At the r2SCAN on HSE06 geometries level, Al on Si's site next to a vacancy of N in β-Si3N4 (P63/m) (charge -1, spin 1/2, on the N site with 3 Si at a mean 1.73 Å, about Cs symmetry, nucleus: N with 3 Si at 1.74 to 1.78 Å, 1.78 Å from the atom with the most spin) shows a quadrupole coupling eQVzz/h of ¹⁴N of -2.37 MHz and a net spin on the atom (in its Voronoi cell) of 0.014 electrons.

According to r2SCAN-D4//ωB97X-D3(BJ), gaseous Ru(EtCp)(CO) (name: carbonyl(ethylcyclopentadienyl)ruthenium) (remark: not checked against measurements) has a vertical ionization energy of 6.50 eV, an adiabatic ionization energy of 6.38 eV, a vertical electron affinity of 1.02 eV, an adiabatic electron affinity of 1.29 eV and an anion vertical detachment energy of 1.42 eV.

At the DFT-r2SCAN level, substitutional germanium on the zirconium site in monoclinic zirconia (charge state 0) shows a Bader charge of Zr (one atom 3.4 Å from the defect's centre) of 2.67 e, a Bader charge of Zr (one atom 3.5 Å from the defect's centre) of 2.66 e, a Bader charge of O (one atom 3.6 Å from the defect's centre) of -1.30 e, a Bader charge of Zr (mean over 2 atoms 3.6 Å from the defect's centre) of 2.67 e, a Bader charge of O (one atom 3.7 Å from the defect's centre) of -1.30 e and a Bader charge of Zr (one atom 3.7 Å from the defect's centre) of 2.67 e.

At the DFT-r2SCAN level, an unsupported nanowire of diameter 0.78 nm with its axis along [100], made of tetragonal TaP (tantalum phosphide) (I41md, no. 109) (10-atom Ta5P5 repeat unit, axial transport at 300 K) (remark: not checked against measurements; very sensitive to the Fermi level) shows a ballistic conductance (Fermi level shifted by -0.2 eV) of 4.19 G₀, a ballistic conductance (Fermi level shifted by -0.1 eV) of 2.17 G₀, a ballistic conductance (Fermi level shifted by +0.1 eV) of 3.88 G₀ and a ballistic conductance (Fermi level shifted by +0.2 eV) of 4.00 G₀.

According to B2GP-PLYP-D3(BJ)//ωB97X-D3(BJ), the polar dissociation of an isolated Ru(C2H4)(CO) molecule to Ru(C2H4)⁻ and CO⁺ by electron impact (remark: not checked against measurements; a ground state's spin is unsure) has a thermochemical threshold energy at 0 K of 15.99 eV.

According to LAK on r2SCAN geometries, an O atom (bonded to 1 In and 3 Zn; 2.75 Å from the defect) at an O vacancy holding two H (charge +2; as one H on metal and a hydroxyl; the missing O was bonded to 1 In, 1 Ga and 1 Zn; nearest metals Zn at 1.9 Å, In at 2.1 Å, Ga at 2.7 Å, Zn at 3.4 Å and Zn at 3.4 Å) in amorphous InGaZnO4 of low density (5.53 g/cm³) (remark: such values missed their lab check; a learned potential made the glass; the sign means little, as η is near 1) has a quadrupole coupling C_Q of ¹⁷O of -1.47 MHz.

According to r2SCAN+rVV10, the reaction Fe* + 2 Cl* + H2(g) → Fe vacancy + FeHCl(g) + HCl(g) at a top Fe atom (originally bonded to 5 Cl) on (10-14) facet of FeCl2 (surface area of 1.50 nm² per cell) (remark: this method missed its lab check on which materials etch; includes a rearrangement of the surface; the vacancy's form may be peculiar to r2SCAN+rVV10) has an overall reaction energy per atom removed of 4.18 eV.

According to r2SCAN ΔSCF, a defect pair of an interstitial nitrogen atom and substitutional selenium in c-silicon (charge +1, atom: Se with 4 Si at 2.41 to 3.08 Å, part of the defect) (remark: such values missed their lab check, which had only other elements; one k-point can split like atoms by about 0.3 eV) has an initial-state part of the Se 3d shift (relative to Se on Si's site at charge 0) of 0.19 eV.

According to DFT-HSE06, O-vacancy defect near the interface between Al2O3 and Ge(001) (interface 2 (bottom Ge(001) face against a-Al2O3), d = 3.4 Å into the Al2O3, site bonded to 3 Al atoms) (remark: one site in one model; this method missed its lab check) has an isotropic Al-27 hyperfine coupling of the atom with the most spin (charge state +1) of 592.9 MHz.

At the PBEsol on r2SCAN geometries level, one impact of a neutral 25 eV Ar atom on Cl-terminated Si0.5Ge0.5(100)-(2×1) (one Cl per dimer atom) (incident along the normal, aimed at a point 0.1 Å from the middle of the widest gap between the top atoms, on a line that passes 1.85 Å from Ge 1.2 Å below the top and 0.23 Å from Ge 2.5 Å below the top, slab at 0 K, at the moment of the greatest force on the projectile) (remark: not checked against measurements; one trajectory, not a mean) shows a potential energy (relative to the slab at rest and the projectile far away) of 16.63 eV.

According to DFT-HSE06, substitutional palladium on the silicon site in alpha-quartz silica (total magnetic moment 1 μB for q = +1 and 2 μB for q = 0) (remark: the spin is unsure; a lower state was found; such energies were too low in their lab check) has a vertical emission energy if radiative (electron capture at charge +1) of 5.77 eV and a vertical photoionization energy (hole release from charge +1) of 2.05 eV.

At the rev-vdW-DF2 level, CH3C(C)CH2 adsorbed on Al/Co-terminated CoAl(110) shows a net Bader charge on the adsorbate of -1.09 e, a work function change on adsorption (one adsorbate per 0.91 nm²) of -0.73 eV and a highest harmonic wavenumber of the adsorbate of 3021 cm-1.

At the rev-vdW-DF2 level, Cp adsorbed on Al/Ir-terminated IrAl(110) (remark: this method missed its lab check) shows a formation energy (against CH4(g) and H2(g)) of 4.71 eV.

At the r2SCAN+rVV10 level, a (001) superlattice of rock-salt MgO and BeO (5 and 1 cation planes in turn, stress-free, space group P21, pseudocubic axes a ≤ b) (remark: not checked against measurements; functionals give different space groups; from finite fields, so perhaps 2-3% low) shows an optical permittivity along a of 2.92, an optical permittivity along b of 2.93 and an optical permittivity along c of 2.99.

At the DFT-r2SCAN level, P on S's site next to a vacancy of S in 2H-MoS2 (P63/mmc) (2H polytype, at the measured lattice, charge -1) (remark: such values missed their lab check, which had only other elements) shows an initial-state S 2p binding-energy shift from the perfect crystal (one atom 5.3 Å from the defect's centre) of -0.45 eV.

At the LC-ωPBE-D3(BJ)/SMD//B3LYP-D4 level, the aqueous cleavage of the Si-N bond of Si(NH2)2F-NHSiH3 (a cluster model of silicon nitride) by F⁻ (2 further explicit waters, etchant at 1 mol/L, an alternative to the lowest path found, associative path) (remark: this method missed its lab check; ωB97M-V's Si-N barriers are far below those from measured etch rates) shows a Gibbs energy barrier at 25 °C (largest rise from the reactants or any minimum reached first) of 77.4 kJ/mol.

At the HSE06-D3(BJ)//r2SCAN+rVV10 level, the reaction Hf* + 4 F* + HBr(g) → Hf vacancy + HfF3Br(g) + HF(g) at a top Hf atom (originally bonded to 5 F and 1 O) on amorphous HfO2 with 6.7 F per nm² (1.19 nm² cell) (remark: r2SCAN+rVV10 missed its lab check on which materials etch; one patch of a glass that a learned potential made; the surface is metastable, as it has a lower form) shows an overall reaction energy per atom removed of 4.09 eV.

According to PBEsol on rescaled r2SCAN geometries, He trapped at a vacancy of Ni in NiSi (Pnma) (He next to 6 Si and 4 Ni) (remark: not checked against measurements) has a binding energy of interstitial He to the vacancy (positive if they attract, without zero-point energy) of 1.63 eV and a binding energy of interstitial He to the vacancy (positive if they attract, with zero-point energy from r2SCAN) of 1.65 eV.

At the BEEF-vdW on rev-vdW-DF2 geometries level, an ordered monolayer of the carboxylic acid C7H6O2 (R-COOH → RCOO* + ½ H2, R = phenyl) on bare Ru(0001) (3.17 molecules per nm², 1 per cell) (remark: not checked against measurements) shows a reaction energy per molecule (from the uncoated surface and the gas, negative if favourable) of -1.26 eV and a work function of the uncoated surface of 5.23 eV.

At the LAK + Boltzmann transport with a constant mean free path level, hexagonal Au2Nb (P6/mmm, no. 191) (at the r2SCAN equilibrium geometry) (remark: not checked against measurements; the lattice has imaginary phonons at 295 K in one or more functionals) shows a transverse orbital magnetoresistance Δρ/ρ (averaged over three axes, with field times mean free path at 100 T nm) of 0.76 %, a transverse orbital magnetoresistance Δρ/ρ (averaged over three axes, with field times mean free path at 1000 T nm) of 32 %, a longitudinal orbital magnetoresistance Δρ/ρ (averaged over three axes, with field times mean free path at 100 T nm) of 0.14 % and a longitudinal orbital magnetoresistance Δρ/ρ (averaged over three axes, with field times mean free path at 1000 T nm) of 2.5 %.

According to transition-state theory on r2SCAN+rVV10 (no better than guessing on published processes), the initial uptake of MoO2Cl2 after the inhibitor butanethiol (100 Pa; a full layer wherever it stays) on TiN(111) with a full O layer on the sites of the next N layer and one third of the O terminated by H, versus amorphous HfO2 (6.7 OH/nm²) (p_precursor = 10 Pa) (remark: this method missed its lab check on sticking probabilities; first steps on ideal surfaces, not a film's selectivity; one patch of a glass that a learned potential made; the limits are for a further step that takes 1 s or no time; this approach missed its lab check on selectivity; uptake on oxidised TiN is rough) has a lower limit of log10 of the uptake rate on oxidised TiN over that on HfO2 (250 °C) of -1.5 and a upper limit of log10 of the uptake rate on oxidised TiN over that on HfO2 (250 °C) of 3.6.

According to CCSD(T)//ωB97X-D3(BJ), the gas-phase dissociative ionization e⁻ + BHEt → BH⁺ + C2H5 + 2 e⁻ (remark: not checked against measurements) has a thermochemical threshold energy at 0 K of 13.08 eV.

According to PBEsol + Kubo-Greenwood, randomly distributed B interstitials in cubic Ir (iridium) (Fm-3m, no. 225) (concentration of 12.0 per 100 host sites, no thermal vibrations, isotropic average) (remark: not checked against measurements; spin-orbit coupling, which is left out, would probably raise it) has a residual resistivity of 21.8 μΩ cm and a residual resistivity per defect concentration of 1.8 μΩ cm per % of sites.

At the r2SCAN+rVV10 level, germanium-doped rocksalt Al0.75Sc0.25N, dopant site fraction 18.8%, compensating cation-vacancy site fraction 6.25% (stress-free, Al24Sc12Ge9N48 SQS supercell, one configuration) (remark: not checked against measurements) shows a lattice constant a of 4.204 Å.

At the RPA+rSE@PBEsol//r2SCAN+rVV10 level, EtSH adsorbed on bare α-Al2O3(0001) (adsorbed as the whole molecule, 0.73 per square nanometre) shows an adsorption energy (negative if bound) of -1.36 eV.

According to rev-vdW-DF2//r2SCAN+rVV10, the reaction Ga(CH3)3(g) + H* → Ga(CH3)2* + CH4(g) (exchange with a surface group; the molecule's C atom bonds to the surface group's H atom, and the rest of the molecule stays on the surface) at a surface N adatom on H-covered GaN(0001) surface with (2×2) periodicity and N adatoms (A = 1.05 nm² per surface cell) (remark: not checked against measurements) has a reaction energy (from the separated reactants to the separated products) of -0.84 eV, a reaction energy (from the separated reactants to the adsorbed products, before desorption) of -1.06 eV and a desorption energy of the gaseous product of 0.21 eV.

According to transition-state theory on ωB97M(2)//PBE0-D3(BJ), the gas-phase reaction SiMe4 + HF → SiMe3F + CH4 (remark: not checked against measurements; the barrier from the reactants' complex may be much higher) has a log10 of the rate per molecule in s⁻¹ under 100 Pa of the co-reactant (200 °C) of -13.5, a log10 of the rate per molecule in s⁻¹ under 100 Pa of the co-reactant (300 °C) of -10.6 and a log10 of the rate per molecule in s⁻¹ under 100 Pa of the co-reactant (400 °C) of -8.5.

At the r2SCAN+rVV10 level, pseudomorphic Rh on Mo(110) shows a lower principal misfit strain (positive if stretched) (against its own fcc (111)) of -4.2 %, a higher principal misfit strain (positive if stretched) (against its own fcc (111)) of 17.3 % and a biaxial misfit strain (positive if stretched) (against bcc (110) at the same volume per atom) of 4.5 %.

According to DFT-r2SCAN, monoclinic (P21/c) HfO2 with Bi on 12.5% of the cation sites and compensating vacancies on 3.12% of the O sites (stress-free, one quasi-random Hf28Bi4O62 cell) (remark: not checked against measurements) has an energy relative to the polar Pca21 phase of -28.1 meV per formula unit.

At the rev-vdW-DF2 level, the reaction H2O(a) → OH(a) + H(a) on RhSi(011) in the MnP structure with Si termination (axes b < a < c) (remark: this method missed its lab check) shows an activation barrier from the adsorbed reactant of 0.30 eV and an energy of the transition state relative to the gas-phase reactant of -0.36 eV.

According to r2SCAN (VASP), cadmium on a gallium site at an antiphase domain boundary lying on (110) in cubic GaAs (gallium arsenide) (F-43m, no. 216) (after lateral translation from the ideal structure, q = -1, ΔE = E(defect at fault) − E(defect in bulk)) (remark: not checked against measurements; the reference site may not be converged) has a site energy (0.9 Å from the fault's middle, beside 1 Ga and 3 As) of 0.278 eV, a site energy (3.0 Å from the fault's middle, beside 4 As) of -0.112 eV, a site energy (5.0 Å from the fault's middle, beside 4 As) of 0.022 eV and a site energy (7.0 Å from the fault's middle, beside 4 As) of -0.063 eV.

According to ωB97M-V/C-PCM//B3LYP-D4, the aqueous cleavage of the Si-Si bond of SiH2(OH)-SiH2BH3⁻ (a cluster model of boron-doped silicon) by HF (associative pathway, 3 additional explicit waters, etchant concentration 1 mol/L) (remark: this method missed its lab check) has a Gibbs energy of the reactant complex relative to the separated reactants (25 °C) of 17.2 kJ/mol, a Gibbs energy of the intermediate relative to the separated reactants (adduct, 25 °C) of 76.2 kJ/mol, a Gibbs energy of the second transition state relative to the separated reactants (Si-Si breaks and H transfer, 25 °C) of 140.2 kJ/mol and a Gibbs energy of the product complex relative to the separated reactants (25 °C) of -100.8 kJ/mol.